Ag1 Ca2 In1 (1 1 0) surface (Pmma, orthorhombic), t_film = 9.1 Å | WC (remark: doubtful: it includes the strain energy of another functional's geometry) | γ_surf: 0.82 J m-2
Hf1 S1 Se7 Sn3 (P3m1, trigonal), Te at the Se position (site 4 of 7), on 1 of 21 sublattice sites | LDA (remark: doubtful: it includes the strain energy of another functional's geometry) | ΔE_sub: 0.56 eV
Cd2HgSSe2 (P3m1), Sb substituting for Se (next to 1 Cd and 3 Hg), 1 in 8 | optB88-vdW (remark: doubtful: the moment doesn't fit the electron count, so bands are partly filled on this k-mesh) | calculated highest occupied to lowest unoccupied eigenvalue gap: 0.000 eV
Nb5 W3 (1 1 0) surface (P4/mmm, tetragonal), t_film = 11.4 Å | rev-vdW-DF2 | D(E) averaged from about 0.2 eV below to about 0.2 eV above E_F: 0.989 states/eV per atom
ordered Sr0.75Ca0.25S (1 1 0) surface (P4/mmm, tetragonal), t_film = 5.9 Å | HSE06 | ⟨d_NN⟩: 2.886 Å | slab thickness between the outermost nuclei: 3.031 Å | shortest interatomic distance: 2.758 Å
ordered Sc0.375In0.125Al0.5N (Cm, monoclinic), Ge at the Al position (site 4 of 4), on 1 of 8 sublattice sites | HSE06 (remark: doubtful: it includes the strain energy of another functional's geometry) | ΔE_sub: 4.55 eV
Au1 Pd1 Sn4 (P4/mmm, tetragonal), Cd at the Sn position, 25% Cd substitution | LDA | D(E) averaged from about 0.4 eV below to about 0.4 eV above E_F: 0.376 states/eV per atom
MnCu2Al Heusler alloy, Si at the Al position, 25% Si substitution | PBEsol | total magnetic moment per cell: 13.88 μB | maximum spin magnetic moment on a single atom: 3.416 μB
ordered Sc0.5In0.25Al0.25N (1 1 0) surface (P4mm, tetragonal), t_film = 4.5 Å | HSE06 | E_vac − E_VBM: 4.41 eV
rock-salt ZnO (Fm-3m, cubic), H at the O position, on 1 of 16 sublattice sites | r²SCAN | a: 4.296 Å | average distance from the dopant site to its 6 nearest neighbors: 2.185 Å | ΔV_atom/V_atom: 1.379 %
Ca1 N6 Y3 Zr2 (1 0 0) surface (C2/m, monoclinic), t_film = 14.2 Å | r²SCAN | γ_surf: 1.31 J m-2
As4 W5, (110)-oriented film, film thickness ~14 Å | rVV10 | electron work function: 4.29 eV
Nb3 S8 W1 (Cm, monoclinic), neutral missing S atom (site 7 of 8), 36-atom supercell | vdW-DF | D(E) averaged from about 0.4 eV below to about 0.4 eV above E_F: 0.524 states/eV per atom
Mn1 S6 Te2 (C2/m, monoclinic), neutral missing S atom (next to 1 Mn), 27-atom supercell | LDA | total magnetic moment per cell: 9.046 μB | maximum spin magnetic moment on a single atom: 3.783 μB
In1 Sc1 Y1 Zn1 (F-43m, cubic), neutral missing In atom, 32-atom supercell | LDA | D(E) averaged from about 0.4 eV below to about 0.4 eV above E_F: 0.880 states/eV per atom
Nb2WS5Se (Cm) | mBEEF | D(E) averaged from about 0.4 eV below to about 0.4 eV above E_F: 0.577 states/eV per atom
Ga1 In1 Se3 (C2/m, monoclinic), 2D sheet, 1 layer thick | HSE03 | calculated bandgap: 1.97 eV
ordered Sn0.4Si0.2Ge0.4 (Cm, monoclinic) | HISS | D(E) averaged from about 0.4 eV below to about 0.4 eV above E_F: 0.014 states/eV per atom
Co1 Rh2 Se6, (100)-oriented film, around 9 Å in thickness, indices relative to the ordered structure's axes | LDA | electron work function: 5.17 eV
Al1 Cu1 Ga1 (1 0 0) surface (P4/nmm, tetragonal), t_film = 4.1 Å | r²SCAN (remark: doubtful) | electron work function: 4.56 eV
N4 Sc2 Zr3 (10-10) surface (P-3m1, trigonal), t_film = 8.3 Å | HSE06 (remark: doubtful: it includes the strain energy of another functional's geometry) | γ_surf: 2.57 J m-2
Ba1 Ge1 Pd1 (0 0 1) surface (P213, cubic), t_film = 10.1 Å | r²SCAN | D(E) averaged from about 0.2 eV below to about 0.2 eV above E_F: 0.620 states/eV per atom
Sc5MoN6 (C2/m), (010) surface, 9.3 Å film | r²SCAN | electron work function: 2.47 eV
plumboselite (Pb3SeO5) (Cmc21, orthorhombic), 2D sheet, 1 layer thick | HSE06 | CBM depth below vacuum: 1.98 eV
Ag2 Ge1 Hg1 S2 Te2 (Fmm2, orthorhombic) | r²SCAN | D(E) averaged from about 0.2 eV below to about 0.2 eV above E_F: 0.044 states/eV per atom
Pd1 Sn3 Sr1 (I4mm, tetragonal) | HSE06 | D(E) averaged from about 0.4 eV below to about 0.4 eV above E_F: 0.272 states/eV per atom
In2 N4 Sc1 Y1 (P21/m, monoclinic) | r²SCAN+D3(BJ) | calculated max. energy gap near E_F: 1.662 eV | calculated highest occupied to lowest unoccupied eigenvalue gap: 1.662 eV
Ge1 Sc2 (0 0 1) surface (P4/nmm, tetragonal), t_film = 22.3 Å | HSE03 (remark: doubtful: it includes the strain energy of another functional's geometry) | γ_surf: 0.99 J m-2
Al2 Ba1 In2 Ir1 (Pmc21, orthorhombic) | HISS | D(E) averaged from about 0.4 eV below to about 0.4 eV above E_F: 0.223 states/eV per atom | energy relative to the composition-weighted average of BaIrIn4 and BaIrAl4 in their Pmma forms: 72.81 meV per atom
ordered W0.4Mo0.6Se2, P at the Se position (site 2 of 5) in a sheet, on 1 of 20 sublattice sites | LDA | CBM depth below vacuum: 5.50 eV
Ag1 In1 Ti1 Zn1 (1 1 0) surface (P4mm, tetragonal), t_film = 4.2 Å | HSE06 | electron work function: 4.18 eV
Ga1 Pd2 Sc1 (1 1 0) surface (Fm-3m, cubic), t_film = 20.0 Å | r²SCAN-L | electron work function: 3.91 eV